Computed values

A (001)-oriented surface of lacunar spinel V₄GaSe₈ in F4̄3m, cubic (15.1 Å thick film) was studied in PBEsol+DMFT, where its largest local d moment surviving at long times in the paramagnet equals 1.884 μ_B and its max. d-shell μ_inst equals 2.459 μ_B. Within r²SCAN, a neutral H interstitial in Pb2AsI in R3m (28-atom cell) is found to have a mean density of states in a window of roughly ±0.4 eV centred on E_F of 0.162 states/eV per atom. A (110)-oriented surface of LiAlSe₂ in I4̄2d, tetragonal (4.1 Å thick film) was studied in r²SCAN, where its IP equals 6.52 eV. Within GGA-PBEsol, CaZnPH in P63mc is found to have an elastic constant C13 of 30.67 GPa, an elastic constant C33 of 112.4 GPa, an elastic constant C44 of 49.25 GPa, a VRH Poisson's ratio of 0.197, a longitudinal sound velocity v_l (polycrystalline) of 6.131 km s⁻¹ and a polycrystalline shear wave velocity of 3.765 km s⁻¹. Within rVV10, a sheet of Mn2GeI6 in P-31m (1 layer) (remark: not the ground state) is found to have a net magnetization of 1.11 μB/atom. Within GGA-PBEsol, Cd substituting for In (site 1 of 2) in In2Al4N3P3 in P1 (1 in 4) is found to have a mean density of states in a window of roughly ±0.4 eV centred on E_F of 0.161 states/eV per atom. Within r²SCAN, neutral interstitial B (Bᵢ) in Sr₂Pd₄As₃ in C2, monoclinic (supercell size: 36 atoms, reference: pure elements) is found to have an energy of formation of 0.83 eV. Fe substituting for Mn (Fe_Mn) in BaMnRhP₂ in I4̄m2, tetragonal (1 out of 5) was studied in HSE, where its mean density of states in a window of roughly ±0.4 eV centred on E_F equals 0.306 states/eV per atom. RbInS₂ in R3̄m, rhombohedral was studied in QSGW, where its theoretical band gap E_g equals 3.44 eV. Within HSEsol, FeCoSi in P-62m is found to have a mean density of states in a window of roughly ±0.4 eV centred on E_F of 0.251 states/eV per atom, a degree of spin polarisation around E_F of -24.94 % and a maximum atom-resolved spin moment of 2.782 μ_B. Cu₂HgSiS₂Se₂ in Fmm2, orthorhombic was studied in HSE, where its theoretical widest band gap in the vicinity of the Fermi level equals 1.348 eV and its theoretical gap between the highest occupied and lowest unoccupied levels equals 1.348 eV. Within MACE-MPA-0 (machine-learned potential), Ga substituting for In (site 3 of 5) in In5Al2P7 in P1 (1 in 10) is found to have a substitution energy E_sub of -0.36 eV. B₅N₃As₂ in Cm, monoclinic was studied in GGA-PBEsol, where its formation energy from the elements equals -0.26 eV/atom. Within HSE, Sb substituting for As (Sb_As) in CaYNi₂As₂ in P3̄m1, trigonal (5.56% Sb doping) is found to have a mean density of states in a window of roughly ±0.4 eV centred on E_F of 0.242 states/eV per atom. Co substituting for Ni (Co_Ni) (site 4 of 6) in Mn₄FeNi₁₅ in P4/mmm, tetragonal (6.67% Co doping) was studied in r²SCAN, where its mean density of states in a window of roughly ±0.4 eV centred on E_F equals 0.578 states/eV per atom, its degree of spin polarisation around E_F equals -38.83 %, its net spin magnetisation per cell equals 28.8 μ_B and its maximum atom-resolved spin moment equals 3.644 μ_B. A (101)-oriented surface of Sc₃Ru₂Co in P4/mmm, tetragonal (11.9 Å thick film) was studied in r²SCAN, where its mean density of states in a window of roughly ±0.2 eV centred on E_F equals 0.849 states/eV per atom.